Computed values

When (cyclopentadienyl)trimethoxohafnium adsorbed on a full inhibitor layer of aniline (bound by aniline + OH* → C6H6N* + H2O; 4.2 per nm²), less one molecule per cell, on amorphous HfO$_{2}$ surface with an OH density of 6.7 nm⁻² (1.19 nm² supercell, gas pressure 10 Pa) is calculated with transition-state theory on optB88-vdW//r²SCAN+rVV10 (remark: not checked against measurements; it binds more strongly between the inhibitors; one patch of a glass that a learned potential made; rates may be too high at low temperature; with estimated vibrations), the log10 of the equilibrium fractional coverage by the intact molecule, ignoring reactions (250 °C) is -3.6.

We ran transition-state theory on rev-vdW-DF2//r²SCAN+rVV10 on MoF6 adsorbed on a full inhibitor layer of butylphosphonic acid (bound by BuPO3H2 → PC4H10O3* + ½ H2; 5.4 per nm²), less one molecule per cell, on bare W(110) (1.48 nm² cell, gas at 10 Pa) (remark: not checked against measurements; the reference layer relaxed to a lower form; with estimated vibrations) and found that its log10 of the equilibrium fractional coverage by the intact molecule, ignoring reactions (400 °C) is 0.0.